First-principles data

compound & symmetry & case & functional & result & experiment \\
\hline
Cr6InSi & Pm-3, no. 200 & - & PBEsol & bulk modulus B0 214 GPa & - \\
cubic potassium metatantalate & - & -2% biaxial strain in the (110) plane & HSE06 & effective mass of electrons 0.40 m_e & unstrained KTaO3 (perovskite, Pm-3m): electron mass 0.69 m_e \\